Computed values

Calculations on PSe$_{4}$SrTl (P2$_{1}$/m) with r2SCAN+rVV10 yield a mean Bader basin volume V$_{Bader}$ of Tl of 30.5 Å^3, a mean Bader basin volume V$_{Bader}$ of Sr of 19.6 Å^3, a mean Bader basin volume V$_{Bader}$ of P of 14.5 Å^3 and a mean Bader basin volume V$_{Bader}$ of Se of 33.6 Å^3.
Calculations on C$_{2}$InSTi$_{4}$ (P$\bar{6}$m2) with DFT-r2SCAN yield a mean Bader basin volume V$_{Bader}$ of Ti of 9.4 Å^3, a mean Bader basin volume V$_{Bader}$ of In of 26.2 Å^3, a mean Bader basin volume V$_{Bader}$ of C of 13.7 Å^3 and a mean Bader basin volume V$_{Bader}$ of S of 18.7 Å^3.